Computed values

crystal; symmetry; system; functional; remark; result
Mg-substituted wurtzite ZnS (33.3% cation-site substitution); -; zero stress, one Zn₃₂Mg₁₆S₄₈ SQS supercell, coherent switching path through the planar layered-hexagonal structure; r2SCAN+rVV10; -; "spontaneous polarisation along c, taken as half the switched charge 61.1 μC cm⁻²; mean anion displacement relative to the cations 1.567 Å; path-averaged Z* per anion -1.98 e"
hydroxylated m-HfO₂(001) (7.6 bridging OH nm⁻²); -; "reaction O-H* + O-ZnEt* → (O)2Zn* + C2H6 (later ligand exchange; following O-H* + ZnEt2 → O-ZnEt* + C2H6; the grafted Zn is bonded to two O and one OH of the surface), A_cell = 1.06 nm²"; r2SCAN+rVV10; -; "TS bond length of the new H-C bond 1.40 Å; TS bond length of the scissile O-H bond 1.30 Å; TS bond length of the scissile Zn-C bond 2.11 Å; TS imaginary frequency (lower bound) 1364 1/cm"
amorphous In-Ga-Zn-O (In:Ga:Zn = 1:2:1); -; "Zn atom (bonded to 4 O; 3.94 Å from the defect) at an O vacancy (charge +2; the missing O was bonded to 1 In, 1 Ga and 1 Zn; nearest metals Ga at 1.9 Å, Zn at 2.1 Å, In at 3.0 Å, In at 3.1 Å and In at 3.4 Å)"; HSE06 on r2SCAN geometries; "such values missed their lab check; a learned potential made the glass; the structure isn't a minimum in HSE06; includes a lasting rearrangement of the glass"; C_Q(⁶⁷Zn) 25.7 MHz
amorphous SiO2 with 4.1 OH per nm²; -; "band of the bend of OH bonded to Si (the higher in wavenumber of 2 such; one mode per cell) at the reacting site after the step O-H* + SiMe3(OEt) → O-SiMe2(OEt)* + CH4, 1.5 nm² cell"; PBEsol; "such values missed their lab check in r2SCAN+rVV10; one small patch, and a learned potential made the glass; the product may have lower forms"; wave number (harmonic) 1256 1/cm
gaseous Mn(OH)(hfac); -; name: (hexafluoroacetylacetonato)(hydroxo)manganese; G0W0@ωB97X-D3(BJ)//ωB97X-D3(BJ); not checked against measurements; "binding energy of occupied level 7, counted from the highest, with levels of like energy grouped 11.3 eV; binding energy of occupied level 8, counted from the highest, with levels of like energy grouped 11.6 eV; binding energy of occupied level 9, counted from the highest, with levels of like energy grouped 12.0 eV; binding energy of occupied level 10, counted from the highest, with levels of like energy grouped 12.7 eV; binding energy of occupied level 11, counted from the highest, with levels of like energy grouped 12.8 eV; binding energy of occupied level 12, counted from the highest, with levels of like energy grouped 12.8 eV"
AsH3 adsorbed on bare GaAs(110); -; coverage 0.74 per nm², intact; r2SCAN+rVV10; this method missed its lab check; adsorption energy, defined as E(adsorbate/surface) − E(surface) − E(free adsorbate) -0.66 eV
zinc-blende indium phosphide; F4̄3m; nitrogen-for-phosphorus substitution complexed with an indium monovacancy (NP–VIn), charge -2, spin 1/2, about Cs symmetry, nucleus: In with 4 P at 2.55 to 2.58 Å, 2.56 Å from the atom with the most spin, mean of 2 alike; PBEsol on HSE06 geometries; -; N↑ − N↓ in the atom's Voronoi cell 0.007 electrons
bare β-Ga₂O₃(010); -; ordered monolayer of the alcohol C10H5F17O (R-OH → RO* + H*, R = 1H,1H,2H,2H-perfluorodecyl, H* on a surface anion), 1.46 × 10¹⁴ molecules/cm², 1 per cell; optB88-vdW on rev-vdW-DF2 geometries; "not checked against measurements; the uncoated surface has a lower, rebuilt form; includes a rearrangement of the surface"; average reaction energy per adsorbate (uncoated surface and gas as reference, negative = favourable) -3.70 eV
β-Si₃N₄(0001) with 6.0 NH₂/nm² and 6.0 NH/nm²; -; band of the antisymmetric Si-N stretch of NH bonded to two Si (2 modes per cell) at the reacting site before the step N-H* + HfBr4 → N-HfBr3* + HBr, 1.5 nm² per periodic cell; r2SCAN+rVV10; "such values missed their lab check in r2SCAN+rVV10; less sure, as it couples to atoms that were held"; "harmonic wave number of the lowest-energy mode in the band 946 1/cm; highest harmonic frequency in the band 953 1/cm"
the aqueous oxidation of the Zn-Se bond of Zn(OH)(H2O)2-SeH (a cluster model of ZnSe) by H2O2; -; 3 further explicit waters, etchant at 1 mol/L, multistep oxidation; LC-ωPBE-D3(BJ)/SMD//B3LYP-D4; "this method missed its lab check; includes the metal's uptake of water; the metal may hold too few waters"; "complexation free energy at 25 °C (reactant complex minus separated reactants) -3.4 kJ/mol; Gibbs free energy change at 25 °C from the separated reactants to transition state 1 (Zn-O bond-forming step) 36.4 kJ/mol; ΔG of the intermediate vs. separated reactants (bond intact, new ligand other than H2O on the metal, 25 °C) -2.8 kJ/mol; ΔG(TS2) vs. separated reactants (Se–O forming, Zn–Se and O–O breaking, H transfer, 25 °C) 139.0 kJ/mol; G_rel of the product complex (25 °C, reference: infinitely separated reactants) -161.4 kJ/mol"
zinc-blende ZnS; -; lead-for-zinc substitution (PbZn), net spin moment: 0 μB for charge +2, 1 μB for charge +1; r2SCAN; such barriers missed their lab check, and real ones can be far lower; "classical barrier for electron capture at charge state +2 (configuration-coordinate diagram) 1.83 eV; Eb,p (classical, CC diagram, q = +1 before capture) 0.06 eV; activation barrier for capture of a hole at charge +1, Marcus model 0.06 eV"
3-atom Sb cluster on clean Ge(100), p(2×2) asymmetric-dimer reconstruction; -; before reaction with the surface; PBEsol; the same calculation in r2SCAN+rVV10 missed its lab check; energy change on going from the flat-lying to the heaped or upright form 0.57 eV
Rh(acac)(CO)₂* → Rh(CH₃C(O)CHC(CH₂)O)(CO)₂* + H* on Rh(211) with a CO precoverage of 7.3 per nm²; -; 1.78 nm² cell, acac: acetylacetonate; harmonic transition-state theory on rev-vdW-DF2; "this method missed its lab check on clean surfaces' barriers; the barrier may be too high, as the path starts above the reactants' lowest state; may be too fast, as any rise to the separated fragments isn't counted"; "log10 k_fwd (s⁻¹) at 200 °C 7.3; log10 k_fwd (s⁻¹) at 300 °C 8.2; log10 k_fwd (s⁻¹) at 400 °C 8.7; log10 of the unblocked reaction probability per gas-surface encounter at 300 °C (no blocking by the layer) 0.0"
Mg/Nb co-substituted Pca2₁ HfO₂ (Mg on 6.25% of cation sites, Nb on 12.5% of cation sites); -; stress-free, single Hf₂₆Nb₄Mg₂O₆₄ special quasirandom structure, collective polarization reversal through the nonpolar tetragonal intermediate; PBEsol; "not checked against measurements; the tetragonal structure is distorted"; "ferroelectric switching barrier 60.0 meV per formula unit; ΔE(reversed − initial), same dopant site occupancy -7.9 meV per formula unit; spontaneous polarisation along c, taken as half the switched charge 53.7 μC cm⁻²"
polar Pca2₁ Hf₀.₅Zr₀.₅O₂ containing Lu on 6.25% of cation sites together with compensating O-site vacancies on 1.56% of O sites; -; (111) thin film, in-plane biaxial strain 0%, one Hf₁₅Zr₁₅Lu₂O₆₃ quasirandom supercell, homogeneous ferroelectric switching with the path passing through the tetragonal polymorph; r2SCAN+rVV10; not checked against measurements; "ΔE(reversed − initial), same dopant site occupancy 10.8 meV per formula unit; spontaneous polarisation along c, taken as half the switched charge 49.5 μC cm⁻²; Ps (⊥ film plane) 28.8 μC cm⁻²"
the aqueous cleavage of the In-O bond of In(OH)2(H2O)-OSi(OH)3 (a cluster model of a silicate of In) by H2O2 (keeping its O-O bond); -; 3 further explicit waters, etchant at 1 mol/L, a path on which the metal first binds the new group; PBE0-D3(BJ)/SMD//B3LYP-D4; "this method missed its lab check; a structure keeps a stray imaginary mode; includes the metal's uptake of water; the metal may hold too few waters; forms with a further bridge, which can be much lower, were left out"; fourth transition-state free energy with respect to infinitely separated reactants (indium–oxygen bond cleavage, 25 °C) 8.4 kJ/mol